Computed values

With DFT (r2SCAN), we obtain for the (111) surface plane of Fe₅Co₃Ni₂ (No. 123) a surface formation energy of 2.40 J m-2.
Calculations on the (221̄) surface plane of Cu₃HgS₈ (No. 12) with r²SCAN+rVV10 yield a surface formation energy of 0.41 J m-2.
Calculations on the (001) surface plane of GaV₄O₁₀ (No. 12) with DFT (r2SCAN) (remark: perhaps lowered by a distortion) yield a surface formation energy of 0.22 J m-2.
Calculations on the (100) surface plane of Mn₂FeGa (No. 44) with DFT (r2SCAN) yield a surface formation energy of 1.72 J m-2.
With DFT (PBEsol), we obtain for the (111) surface plane of Sc₈Ni₅Ga₃ (No. 221) (no spin) a surface formation energy of 1.53 J m-2.
Calculations on the (122) surface plane of Co₃Ni₄Pt (No. 38) with DFT (r2SCAN) yield a surface formation energy of 2.22 J m-2.
Calculations on the (112̄0) surface plane of AcCrGe₃ (No. 194) with DFT (r2SCAN) yield a surface formation energy of 0.90 J m-2.
With DFT (r2SCAN), we obtain for the (001) surface plane of chalcopyrite ZnGeSb₂ (No. 122) (remark: may be polar) a surface formation energy of 0.64 J m-2.